Computed values

* Ni₄La₂GeP₃ (P4̄m2): r²SCAN phonon energy at which the cumulative resistivity at 77 K reaches 50% of its total 9.7 meV
* Cu-Ag-Au compound CuAgAu₂ (P4/mmm): r²SCAN phonon energy at which the cumulative resistivity at 77 K reaches 50% of its total 9.3 meV
* Th-Pt-In compound ThPtIn (P6̄2m): PBEsol + SOC phonon energy at which the cumulative resistivity at 77 K reaches 50% of its total 9.0 meV
* YRhGa (Pnma): r²SCAN phonon energy at which the cumulative resistivity at 77 K reaches 50% of its total 10 meV
* La-Mg-Pt compound LaMgPt₄ (F4̄3m): PBEsol + SOC phonon energy at which the cumulative resistivity at 77 K reaches 50% of its total 7.0 meV
* lanthanum magnesium palladium germanide (LaMgPdGe₂) (I4̄m2): r²SCAN phonon energy at which the cumulative resistivity at 77 K reaches 50% of its total 12 meV
* lanthanum cobalt nickel arsenide (LaCoNiAs₂) (P4/nmm): r²SCAN phonon energy at which the cumulative resistivity at 77 K reaches 50% of its total 9.2 meV
* Y-Ir-Pt-Sn compound Y₃IrPt₂Sn₃ (P6̄2m): r²SCAN phonon energy at which the cumulative resistivity at 77 K reaches 50% of its total 13 meV
* Nd-Ga compound Nd₃Ga (Pm3̄m): r²SCAN phonon energy at which the cumulative resistivity at 77 K reaches 50% of its total 6.4 meV
* Ta3W (P4/mmm): PBEsol + SOC phonon energy at which the cumulative resistivity at 77 K reaches 50% of its total 15 meV
* Zr-Cu-Sn compound ZrCuSn₂ (P4/nmm): r²SCAN phonon energy at which the cumulative resistivity at 77 K reaches 50% of its total 10 meV
* Sr-Ag-In compound SrAg₄In₈ (I4/mmm): r²SCAN phonon energy at which the cumulative resistivity at 77 K reaches 50% of its total 6.4 meV